When GeHf2O6 (space group C2) is calculated with PBEsol (remark: doubtful: it includes the strain energy of another functional's geometry), the E_f is -2.76 eV/atom. When B20 CoGe (space group P213) (at 10 GPa) is calculated with PBE, the volume per atom is 11.8 Å3/atom. When InGa2P3 (space group Imm2) (under 8 GPa pressure) is calculated with GFN1-xTB (tight binding), the volume per atom is 21.4 Å3/atom. We ran PET-MAD-S 1.6 (machine-learned potential) on AgCd2AlS4 (space group Pmn21) (remark: without LO-TO splitting) and found that its maximum zone-center phonon frequency (no LO-TO splitting) is 439 cm-1. We ran WC on InAsO4 (space group P3121) and found that its calculated band gap is 2.49 eV. We ran PBE on GeBiSbSe4 (space group I-4m2) (remark: doubtful: it includes the strain energy of another functional's geometry) and found that its E_f is -0.18 eV/atom. When NiRu2 (space group I4/mmm) is calculated with PBEsol, the calculated band gap is 0.00 eV. We ran PBE on SnSi5 (space group P3m1) and found that its c44 is 44.45 GPa, its Hill-averaged Poisson ratio is 0.232, its calculated Vickers hardness (empirical relation) is 7.274 GPa, its longitudinal sound speed in the polycrystalline material is 6.620 km/s, its polycrystalline shear wave velocity is 3.910 km/s and its ΘD (elastic) is 455.1 K.